First-principles data

[r2SCAN + SOC] rubidium disulfide (P-62m): spin splitting of the valence band = 0.00 meV, conduction-band spin splitting Δ_c = 0.00 meV
[r2SCAN + SOC] RbK(OH)Cl (P21/m): spin splitting of the valence band = 0.00 meV, valence-band spin-splitting coefficient α = 0.00 eV Å, conduction-band spin splitting Δ_c = 0.00 meV, spin-splitting parameter α of the conduction band = 0.00 eV Å
[r2SCAN + SOC] AlZnAgF6 (P-31c): spin splitting of the valence band = 0.00 meV, valence-band spin-splitting coefficient α = 0.00 eV Å, conduction-band spin splitting Δ_c = 0.00 meV, spin-splitting parameter α of the conduction band = 0.00 eV Å
[r2SCAN + SOC] Ca2LaGeS4Cl3 (Cmc21): spin splitting of the valence band = 5 meV, conduction-band spin splitting Δ_c = 0.00 meV
[r2SCAN + SOC] CuKSe (P6_3/mmc): spin splitting of the valence band = 0.00 meV, valence-band spin-splitting coefficient α = 0.00 eV Å, conduction-band spin splitting Δ_c = 0.00 meV, spin-splitting parameter α of the conduction band = 0.00 eV Å
[r2SCAN + SOC] C7H3F3O2 (P2_1/c): spin splitting of the valence band = 0.00 meV, valence-band spin-splitting coefficient α = 0.00 eV Å, conduction-band spin splitting Δ_c = 0.00 meV, spin-splitting parameter α of the conduction band = 0.00 eV Å
[r2SCAN + SOC] AuSr2N (R-3m): spin splitting of the valence band = 0.00 meV, valence-band spin-splitting coefficient α = 0.00 eV Å, conduction-band spin splitting Δ_c = 0.00 meV, spin-splitting parameter α of the conduction band = 0.00 eV Å
[r2SCAN + SOC] CuMgNa2H5 (Cmc2_1): spin splitting of the valence band = 75 meV, conduction-band spin splitting Δ_c = 9 meV
[r2SCAN + SOC] SrZnCr2O8 (R-3): spin splitting of the valence band = 0.00 meV, valence-band spin-splitting coefficient α = 0.00 eV Å, conduction-band spin splitting Δ_c = 0.00 meV, spin-splitting parameter α of the conduction band = 0.00 eV Å
[r2SCAN + SOC] Tl2TeBr6 (P4/mnc): spin splitting of the valence band = 0.00 meV, valence-band spin-splitting coefficient α = 0.00 eV Å, conduction-band spin splitting Δ_c = 0.00 meV, spin-splitting parameter α of the conduction band = 0.00 eV Å
[r2SCAN + SOC] Al2MgTe4 (I-4): spin splitting of the valence band = 24 meV, valence-band spin-splitting coefficient α = 0.05 eV Å, conduction-band spin splitting Δ_c = 0.00 meV, spin-splitting parameter α of the conduction band = 0.06 eV Å
[r2SCAN + SOC] ZrMg2O4 (C2/m): spin splitting of the valence band = 0.00 meV, valence-band spin-splitting coefficient α = 0.00 eV Å, conduction-band spin splitting Δ_c = 0.00 meV, spin-splitting parameter α of the conduction band = 0.00 eV Å
[r2SCAN + SOC] C7H8Br3N (P2_1/c): spin splitting of the valence band = 0.00 meV, valence-band spin-splitting coefficient α = 0.00 eV Å, conduction-band spin splitting Δ_c = 0.00 meV, spin-splitting parameter α of the conduction band = 0.00 eV Å
[r2SCAN + SOC] C12H17NOZn (P-1): spin splitting of the valence band = 0.00 meV, valence-band spin-splitting coefficient α = 0.00 eV Å, conduction-band spin splitting Δ_c = 0.00 meV, spin-splitting parameter α of the conduction band = 0.00 eV Å
[r2SCAN + SOC] Nb6Rb3SBr17 (C2/c): spin splitting of the valence band = 0.00 meV, valence-band spin-splitting coefficient α = 0.00 eV Å, conduction-band spin splitting Δ_c = 0.00 meV, spin-splitting parameter α of the conduction band = 0.00 eV Å
[r2SCAN + SOC] RbCeVO5 (C2/c): spin splitting of the valence band = 0.00 meV, valence-band spin-splitting coefficient α = 0.00 eV Å, conduction-band spin splitting Δ_c = 0.00 meV, spin-splitting parameter α of the conduction band = 0.00 eV Å